First-principles data

Ba3CaY3Te8 (No. 166) by r2SCAN+rVV10 -> nearest neighbours (Y–Te) 3.09 Å, nearest neighbours (Ca–Te) 3.20 Å, nearest neighbours (Ba–Te) 3.42 Å
Co2NiSi2 (No. 51) by r2SCAN -> nearest neighbours (Co–Si) 2.27 Å, nearest neighbours (Ni–Ni) 2.40 Å
CaGe (No. 63) by r2SCAN -> nearest neighbours (Ge–Ge) 2.58 Å, nearest neighbours (Ca–Ge) 3.10 Å
TlCaBiI6 (No. 149) by r2SCAN+rVV10 -> nearest neighbours (Bi–I) 3.09 Å, nearest neighbours (Ca–I) 3.12 Å, nearest neighbours (Tl–I) 3.43 Å
LaRuAsF (No. 129) by r2SCAN -> nearest neighbours (Ru–As) 2.44 Å, nearest neighbours (La–F) 2.60 Å
La2HfPt4Si3 (No. 115) by r2SCAN -> nearest neighbours (Pt–Si) 2.41 Å, nearest neighbours (Hf–Pt) 2.62 Å, nearest neighbours (La–Pt) 3.28 Å
Zr4Ir7Ge6 (No. 229) by r2SCAN -> nearest neighbours (Ir–Ge) 2.55 Å, nearest neighbours (Zr–Ir) 2.89 Å
Ba6Sb3O2 (I4/mmm) by r2SCAN+rVV10 -> nearest neighbours (Ba–O) 2.52 Å, nearest neighbours (Ba–Sb) 3.55 Å
RbCaAcCl6 (P-31c) by r2SCAN+rVV10 -> nearest neighbours (Ca–Cl) 2.73 Å, nearest neighbours (Ac–Cl) 2.89 Å, nearest neighbours (Rb–Cl) 3.25 Å
CdPaF6 (No. 225) by r2SCAN -> nearest neighbours (Pa–F) 2.20 Å, nearest neighbours (Cd–F) 2.22 Å
CaNiF4 (No. 140) by r2SCAN+U -> nearest neighbours (Ni–F) 1.95 Å, nearest neighbours (Ca–F) 2.33 Å
MoPt6Ag (P4/mmm) by r2SCAN -> nearest neighbours (Mo–Pt) 2.73 Å, nearest neighbours (Pt–Pt) 2.73 Å, nearest neighbours (Pt–Ag) 2.80 Å
Y12Co6Sb (No. 204) by r2SCAN -> nearest neighbours (Co–Co) 2.16 Å, nearest neighbours (Y–Co) 2.69 Å, nearest neighbours (Y–Sb) 3.51 Å
NiCu4Sn (Pmmn) by r2SCAN -> nearest neighbours (Cu–Cu) 2.45 Å, nearest neighbours (Ni–Cu) 2.57 Å, nearest neighbours (Ni–Sn) 2.59 Å
monoclinic MnC2O4·2H2O by r2SCAN+U+rVV10 -> nearest neighbours (H–O) 0.98 Å, nearest neighbours (C–O) 1.25 Å, nearest neighbours (Mn–O) 2.17 Å
Cu10Zn4FeGe5S20 (No. 5) by r2SCAN -> nearest neighbours (Ge–S) 2.25 Å, nearest neighbours (Cu–S) 2.28 Å, nearest neighbours (Fe–S) 2.32 Å, nearest neighbours (Zn–S) 2.35 Å
Au2PuCl6 (No. 15) by r2SCAN+rVV10 -> nearest neighbours (Au–Cl) 2.31 Å, nearest neighbours (Pu–Cl) 2.50 Å
CeNiP2 (No. 119) by r2SCAN -> nearest neighbours (Ni–P) 2.25 Å, nearest neighbours (Ce–Ni) 2.97 Å
BaAg4S3 (Cmcm) by r2SCAN -> nearest neighbours (Ag–S) 2.48 Å, nearest neighbours (Ba–S) 3.22 Å
CaSc3Fe (Pm-3m) by r2SCAN -> nearest neighbours (Sc–Fe) 2.50 Å, nearest neighbours (Ca–Sc) 3.54 Å
BaCa7 (Fm-3m) by r2SCAN -> nearest neighbours (Ba–Ca) 4.02 Å, nearest neighbours (Ca–Ca) 4.02 Å
Rb4AmO4 (No. 12) by r2SCAN -> nearest neighbours (Am–O) 2.18 Å, nearest neighbours (Rb–O) 2.64 Å
Zr3Ni5 (No. 123) by r2SCAN -> nearest neighbours (Zr–Ni) 2.58 Å
TiV2N (No. 129) by r2SCAN -> nearest neighbours (V–N) 1.97 Å, nearest neighbours (Ti–N) 2.06 Å, nearest neighbours (V–V) 2.56 Å